Calculated properties

Formula; Space group; Case; Method; Result
Li3Hg2In3S8; P-4; -; DFT (PBEsol); bulk modulus 44 GPa
tetragonal Hf4 Ni1 Si1; I422; gold on the nickel site (Au_{Ni}), 1 of 4 replaced; r2SCAN+rVV10; substitution energy 0.0 eV